At the r2SCAN meta-GGA level, ZnSe3O9 (Cc, #9) shows an electron mass (at 2° from [10−1]) of 1.1 m_e, an electron mass (at 6° from [101]) of 2.6 m_e and an electron mass (along b) of 3.3 m_e. At the r2SCAN meta-GGA level, Cs2Na2B10O17 (C2/c) shows an electron mass (at 14° from the normal to the ab plane) of 0.59 m_e, an electron mass (along b) of 0.65 m_e and an electron mass (at 14° from a) of 0.67 m_e. According to r2SCAN+U+rVV10, Rb3Fe2Cl9 (P-3m1) has an electron mass (in the ab plane) of 2.2 m_e and an electron mass (along c) of 16 m_e. According to r2SCAN meta-GGA, YPuS3 (Pnma, #62) has an electron mass (along c) of 0.67 m_e, an electron mass (along b) of 0.74 m_e and an electron mass (along a) of 1.6 m_e.